Formula & Space group & Case & Theory & Remark & Result \\
\hline
hexagonal Ge2Ni3SiTi3 & P-62m & - & DFT-PBEsol & - & mean density of states in a window of roughly ±0.2 eV centred on EF 0.682 states/eV per atom; GH 95.36 GPa; E_Hill 243.1 GPa; elastic stiffness c11 289.7 GPa; elastic stiffness c12 115.9 GPa; elastic stiffness c13 134.6 GPa \\
hexagonal Bi2PTi6(10-10) surface & P-62m & thickness t = 6.3 Å & DFT-HSE06 & - & mean density of states in a window of roughly ±0.2 eV centred on EF 0.696 states/eV per atom \\
trigonal AgAu2SrZn2(10-10) surface & P-3m1 & thickness t = 15.4 Å & HSE12s & - & mean density of states in a window of roughly ±0.2 eV centred on EF 0.334 states/eV per atom \\
Ni4Cu & I4/m & - & DFT-r2SCAN & - & mean density of states in a window of roughly ±0.2 eV centred on EF 0.973 states/eV per atom; spin polarization near the Fermi level -68.42 %; largest on-site spin moment 0.725 μB \\
monoclinic Ge2Si2Y3(0 0 1) surface & C2/m & thickness t = 13.4 Å & HSEsol & - & mean density of states in a window of roughly ±0.2 eV centred on EF 0.334 states/eV per atom \\
orthorhombic AlPt2Sc3 & Immm & - & DFT-HSE06 & - & mean density of states in a window of roughly ±0.2 eV centred on EF 0.497 states/eV per atom \\
Mo2Ta5 & - & (001) slab, ~14 Å thick ({310} of the parent cubic lattice), outermost Ta replaced by Hf & vdW-DF2 & - & mean density of states in a window of roughly ±0.2 eV centred on EF 1.050 states/eV per atom \\
tetragonal PdSn2SrZn(1 0 0) surface & P4/nmm & thickness t = 9.1 Å & DFT-r2SCAN & doubtful & mean density of states in a window of roughly ±0.2 eV centred on EF 0.517 states/eV per atom \\
orthorhombic CoIr3(1 0 0) surface & Imm2 & thickness t = 5.4 Å & HSE12s & - & mean density of states in a window of roughly ±0.2 eV centred on EF 0.388 states/eV per atom; spin polarization near the Fermi level 10.14 %; largest on-site spin moment 2.633 μB \\
LaSnSe & P4/nmm & (100) surface, 12.5 Å film & DFT-PBEsol & - & mean density of states in a window of roughly ±0.2 eV centred on EF 0.520 states/eV per atom \\
Ag2GaS4Sr & - & (100) slab, film thickness ~10 Å, plane indexed on the ordered lattice, Te replacing the outermost S atoms & mBEEF & - & mean density of states in a window of roughly ±0.2 eV centred on EF 0.449 states/eV per atom \\
MgIr2Zn6 & R-3m & - & HSE12s & - & mean density of states in a window of roughly ±0.2 eV centred on EF 0.207 states/eV per atom \\